First-principles data

At the r2SCAN level, LaNaSeTe (R-3m) shows a cell volume per atom of 32 Å³ per atom. According to r2SCAN, RbK5P2 (P3m1) (biaxially strained by +1.5% in the (0001) plane, cell otherwise fixed) has a strain energy E_s of 1.984 meV/atom and an average in-plane stress (tensile positive) of 0.570 GPa. According to HSE06+D3(BJ), VNIBr3 (P-1) (in the VNICl3 lattice) has a calculated bandgap energy of 2.1 eV. At the AM05 level, BaRu2SiP (I4mm) shows a density of states N(E) averaged over approximately E_F ± 0.2 eV of 0.404 states/eV per atom. According to PBEsol, Ba4SrAu2S7O (Cm) (+3% biaxial strain in the (100) plane) has a strain energy E_s of 6.498 meV/atom and an average in-plane stress (tensile positive) of 1.251 GPa. At the r2SCAN level, Fe3RuCu2Al6 (I4mm) shows a density of states N(E) averaged over approximately E_F ± 0.4 eV of 0.545 states/eV per atom, a spin polarization ratio near the Fermi energy of -48.95 %, a highest zone-center phonon frequency of the computed cell of 358.4 cm-1, a largest single-site spin moment (m_max) of 2.162 μ_B and a mixing energy relative to Fe2CuAl3 and Ru2CuAl3 in the P4/mmm structure of 9.692 meV/atom. According to LDA, Cu2HgGeTe2SSe (Cm) (+2.4% uniaxial strain along [001], other dimensions held) has a calculated bandgap energy of 0.0 eV. According to TM, VW2 (I4/mmm) ([001]–[110] shear strain: +1.5%) has a density of states N(E) averaged over approximately E_F ± 0.2 eV of 0.464 states/eV per atom, an average Fermi velocity of 6.549 10⁵ m/s, a strain energy E_s of 0.916 meV/atom and a shear stress σ_s of 1.523 GPa. According to SCAN, NaMoCl6 (R-3) (+1% uniaxial strain along [0001]) has a magnetization M of 0.1 μB per atom. According to HSE06, Zn2GeSiN4 (I-42m) (-3% uniaxial strain parallel to [001]) has a calculated bandgap energy of 3.3 eV. According to r2SCAN, Ir4As4TeSe3 (R3) has a static k value of 20. According to PET-OMAD-S (machine-learned potential), Si2Ge3C (Cm) has a cell volume per atom of 17 Å³ per atom. At the PBEsol level, lanthanum niobate (LaNbO4) (Cmc21) shows a highest zone-center phonon frequency of the computed cell of 791.5 cm-1. At the r2SCAN level, BaMg2Au (Cmcm) shows a G_H of 17.50 GPa, an E_VRH of 44.31 GPa, a Poisson's ratio (Voigt–Reuss–Hill average) of 0.266, a longitudinal wave speed c_L in a polycrystal of 3.137 km s⁻¹, a S-wave velocity of the polycrystalline material of 1.771 km s⁻¹ and an elastic-constant Debye temperature T_D of 192.0 K. According to r2SCAN, GaAl2N2P (Cm) (under biaxial strain of -1.2% in the (100) plane) has a strain energy E_s of 3.878 meV/atom and an average in-plane stress (tensile positive) of -3.819 GPa. According to HSE03, Ti2PdSi2 (Immm) has a density of states N(E) averaged over approximately E_F ± 0.2 eV of 0.593 states/eV per atom.